Simulation summary

SrAu2 (Imma)
functional: r²SCAN
spectral position of the reflectivity minimum: 730 nm
dip reflectivity R_dip: 35 %

Sn4PtCo (R-3m)
functional: r²SCAN
spectral position of the reflectivity minimum: 480 nm
dip reflectivity R_dip: 49 %